Calculations on Y23AgAl8O48 (Pm) with r²SCAN yield a net magnetic moment μ of 0.00 Bohr magnetons per atom. Calculations on Ba13B66 (P4/mmm) with r2SCAN+rVV10 yield a net magnetic moment μ of 0.00 Bohr magnetons per atom.